Simulation summary

DFT-PBEsol predicts that Ta substituted for Al at the (211) twin boundary of θ-phase CuAl2 (A = 0.74 nm² per solute) (remark: not checked against measurements) has a Rice-Wang change in the work of separation per solute atom (negative if embrittling) (solute left where the cleavage finds it) of 1.53 eV. DFT-r2SCAN gives platinum at the Σ5 (310)[001] symmetric tilt grain boundary in fcc rhodium (A = 0.91 nm² per solute) (remark: only its sign was checked against measurements) a Rice-Wang change in the work of separation per solute atom (negative if embrittling) (solute left where the cleavage finds it) of -0.14 eV and a change in the work of separation per area (solute left where the cleavage finds it) of -0.02 J/m². DFT-PBEsol gives Hf at the Ru(0001)/TiN(111) coincidence interface with Ti-terminated TiN (Γ = 1/1.01 atoms/nm², 16:13 interface supercell, twisted by 13.9°, TiN lattice strained 0.3% and 0.3%) (remark: the same calculation in r2SCAN missed its lab check; an idealized interface, with no sites tried inside the TiN; the conductor would break within itself first) a Rice-Wang change in the work of separation per solute atom (negative if embrittling) (solute on the TiN fracture surface) of 2.12 eV. DFT-PBEsol gives Bi at the Σ5 (310)[001] symmetric tilt grain boundary in bcc Mo (one solute atom per 0.78 nm²) (remark: only its sign in r2SCAN was checked against measurements) a Rice-Wang change in the work of separation per solute atom (negative if embrittling) (solute at its most stable site on either fracture surface) of -3.25 eV. RPBE gives Sn at a Σ = 13 (31-40)[0001] symmetric tilt GB in hexagonal close-packed Ru (A = 0.83 nm² per solute) (remark: only its sign in r2SCAN was checked against measurements; the host has moments that may be an artifact) a Rice-Wang change in the work of separation per solute atom (negative if embrittling) (solute at its most stable site on either fracture surface) of -1.69 eV. DFT-r2SCAN gives the fcc Cu Σ13 (320)[001] symmetric tilt grain boundary containing Ge (A = 0.69 nm² per solute) (remark: only its sign was checked against measurements) a Rice-Wang change in the work of separation per solute atom (negative if embrittling) (solute at its most stable site on either fracture surface) of -0.72 eV and a change in the work of separation per area (solute at its most stable site on either fracture surface) of -0.17 J/m². RPBE predicts that Ti at the Σ9 (221)[1-10] symmetric tilt grain boundary in fcc Ir (one solute atom per 0.89 nm²) (remark: only its sign in r2SCAN was checked against measurements) has a Rice-Wang change in the work of separation per solute atom (negative if embrittling) (solute at its most stable site on either fracture surface) of -0.31 eV. DFT-PBEsol predicts that interstitial F at the (114)[1-10] symmetric tilt grain boundary in C11b WSi2 (one solute atom per 0.82 nm²) (remark: not checked against measurements; on the faces it's nearly two separate defects) has a Rice-Wang change in the work of separation per solute atom (negative if embrittling) (solute at its most stable site on either fracture surface) of -4.19 eV. DFT-PBEsol predicts that W at the Cu/TaN coincidence phase boundary, (111) plane of Cu against the N-terminated (0001) plane of WC-type TaN (Γ = 1/0.66 atoms/nm², 4:3 interface supercell, twisted by 30°, TaN lattice strained -0.6% and -0.6%) (remark: the same calculation in r2SCAN missed its lab check; an idealized interface, with no sites tried inside the TaN; the two sides sheared, so it depends on the coverage; the fracture surfaces are metastable) has a Rice-Wang change in the work of separation per solute atom (negative if embrittling) (solute on the Cu fracture surface) of 2.35 eV.